Computed values

| compound | space group | method | electron work function [eV] |
|---|---|---|---|
| (112̄3) rhombohedral Hf₃Ru₄In surface | R3̄m | DFT-r2SCAN | 4.02 |
| (303̄1) hexagonal Zr₃N surface | P6₃22 | DFT-r2SCAN | 3.04 |